Calculations on Na2SrV2O7 in R32, no. 155 with DFT (r2SCAN) yield a mean Na Bader volume of 9.9 Å3, a mean Sr Bader volume of 18.3 Å3, a mean V Bader volume of 7.8 Å3 and a mean O Bader volume of 20.3 Å3. Calculations on BaCaPd2As2 in P-3m1, no. 164 with DFT (r2SCAN) yield a mean Ba Bader volume of 26.7 Å3, a mean Ca Bader volume of 13.9 Å3, a mean Pd Bader volume of 24.0 Å3 and a mean As Bader volume of 26.7 Å3. Calculations on Rb3Cu2PdF9 in C2 with r2SCAN+U yield a mean Rb Bader volume of 22.4 Å3, a mean Cu Bader volume of 8.9 Å3, a mean Pd Bader volume of 14.1 Å3 and a mean F Bader volume of 13.3 Å3. With DFT (r2SCAN), we obtain for CuScTeO6 in P42nm, no. 102 a mean Cu Bader volume of 7.9 Å3, a mean Sc Bader volume of 8.2 Å3, a mean Te Bader volume of 8.5 Å3 and a mean O Bader volume of 12.5 Å3. Calculations on BaPbSn in P3m1, no. 156 with DFT (r2SCAN) yield a mean Ba Bader volume of 30.8 Å3, a mean Pb Bader volume of 40.3 Å3 and a mean Sn Bader volume of 40.1 Å3. Calculations on Ti3In5 in P21/m, no. 11 with DFT (r2SCAN) yield a mean Ti Bader volume of 14.1 Å3 and a mean In Bader volume of 24.1 Å3. With DFT (r2SCAN), we obtain for Cr6CN2 in P-31m, no. 162 a mean Cr Bader volume of 10.7 Å3, a mean C Bader volume of 10.6 Å3 and a mean N Bader volume of 9.3 Å3. Calculations on BaSiB2Se6 in P1 with DFT (r2SCAN) yield a mean Ba Bader volume of 28.1 Å3, a mean Si Bader volume of 8.7 Å3, a mean B Bader volume of 7.0 Å3 and a mean Se Bader volume of 29.6 Å3. Calculations on KHg(HF2)F4 in P-1 with DFT (r2SCAN) yield a mean K Bader volume of 20.1 Å3, a mean Hg Bader volume of 14.5 Å3, a mean H Bader volume of 0.8 Å3 and a mean F Bader volume of 15.6 Å3. Calculations on Rb2AgCl2F2 in I4/mmm, no. 139 with DFT (r2SCAN) yield a mean Rb Bader volume of 25.5 Å3, a mean Ag Bader volume of 15.3 Å3, a mean Cl Bader volume of 33.8 Å3 and a mean F Bader volume of 14.4 Å3. Calculations on RbTlSe in P3m1 with r2SCAN+rVV10 yield a mean Rb Bader volume of 30.2 Å3, a mean Tl Bader volume of 38.3 Å3 and a mean Se Bader volume of 39.9 Å3. With DFT (r2SCAN), we obtain for La2GeS5 in Pbam, no. 55 a mean La Bader volume of 19.9 Å3, a mean Ge Bader volume of 12.4 Å3 and a mean S Bader volume of 24.5 Å3. Calculations on La2NiIr4Sn3 in P-4m2, no. 115 with DFT (r2SCAN) yield a mean La Bader volume of 21.5 Å3, a mean Ni Bader volume of 14.2 Å3, a mean Ir Bader volume of 24.1 Å3 and a mean Sn Bader volume of 18.3 Å3. With DFT (r2SCAN), we obtain for Zr3Co2Ge3 in Cmcm a mean Zr Bader volume of 15.2 Å3, a mean Co Bader volume of 14.0 Å3 and a mean Ge Bader volume of 19.2 Å3. With DFT (r2SCAN), we obtain for orthorhombic TmRh4B4 a mean Tm Bader volume of 13.4 Å3, a mean Rh Bader volume of 14.8 Å3 and a mean B Bader volume of 7.7 Å3. Calculations on HfP2 in P4/nmm, no. 129 with DFT (r2SCAN) yield a mean Hf Bader volume of 12.3 Å3 and a mean P Bader volume of 18.5 Å3. Calculations on ScPd3Ga2 in P-3m1, no. 164 with DFT (r2SCAN) yield a mean Sc Bader volume of 10.0 Å3, a mean Pd Bader volume of 18.7 Å3 and a mean Ga Bader volume of 13.5 Å3. Calculations on Ca6Ga2O in P21/c, no. 14 with DFT (r2SCAN) yield a mean Ca Bader volume of 17.1 Å3, a mean Ga Bader volume of 54.6 Å3 and a mean O Bader volume of 16.9 Å3. With r2SCAN+rVV10, we obtain for Ba2USe2S2 in I4/mmm a mean Ba Bader volume of 29.6 Å3, a mean U Bader volume of 18.7 Å3, a mean Se Bader volume of 44.5 Å3 and a mean S Bader volume of 28.4 Å3. With r2SCAN+U, we obtain for LiFeV(P2O7)2 in P1, no. 1 a mean Li Bader volume of 3.5 Å3, a mean Fe Bader volume of 7.5 Å3, a mean V Bader volume of 6.8 Å3, a mean P Bader volume of 2.8 Å3 and a mean O Bader volume of 15.8 Å3. With DFT (r2SCAN), we obtain for Pd8AuSe2 in Cm, no. 8 a mean Pd Bader volume of 15.8 Å3, a mean Au Bader volume of 19.2 Å3 and a mean Se Bader volume of 15.6 Å3. Calculations on RbKZn2AsP in P3m1, no. 156 with r2SCAN+rVV10 yield a mean Rb Bader volume of 27.9 Å3, a mean K Bader volume of 21.3 Å3, a mean Zn Bader volume of 19.0 Å3, a mean As Bader volume of 34.1 Å3 and a mean P Bader volume of 32.9 Å3. Calculations on Hf3TiC2Se2 in P3m1, no. 156 with DFT (r2SCAN) yield a mean Hf Bader volume of 12.5 Å3, a mean Ti Bader volume of 9.5 Å3, a mean C Bader volume of 14.6 Å3 and a mean Se Bader volume of 23.0 Å3. With r2SCAN+rVV10, we obtain for Sr8As5S in I-4, no. 82 a mean Sr Bader volume of 20.3 Å3, a mean As Bader volume of 42.3 Å3 and a mean S Bader volume of 36.4 Å3.